Compound, Space group, Method, E_form [eV per atom]
Fe3Pt2, P4/mmm, r²SCAN, -0.27
In2GeO2, "Cmcm, No. 63", r²SCAN, -1.23